[r²SCAN] TaNb7N8 [Fmm2], neutral Nb vacancy (site 1 of 4), 32-atom cell, from the pure elements: energy of formation = 3.86 eV
[BLYP] L10 iron palladium(110) surface, t_film = 5.7 Å: D(E) averaged from about 0.2 eV below to about 0.2 eV above E_F = 1.001 states/eV per atom, spin polarisation of the electronic states near the Fermi level = -66.46 %, maximum local spin moment = 3.222 μ_B